{"formula": "YMgNiZn", "sg": "F-43m", "xc": "r²SCAN", "bulk modulus B [GPa]": 76}
{"formula": "Mn2Al3", "sg": "I4/mmm", "xc": "r²SCAN", "bulk modulus B [GPa]": 109}